At the r2SCAN+rVV10 level, ordered HgTe0.5Se0.5 (space group I-42d, No. 122) shows a mass density of 7.94 g/cc.
At the r2SCAN meta-GGA level, Cu1 P2 Sc1 (space group Fmm2, No. 42) shows a mass density of 4.67 g/cc.
At the r2SCAN meta-GGA level, Sn5 Y1 (space group Cmmm, No. 65) shows a mass density of 7.08 g/cc.
According to r2SCAN meta-GGA, Ga1 Ni1 Pd1 Rh1 (space group F-43m, No. 216) has a mass density of 10.6 g/cc.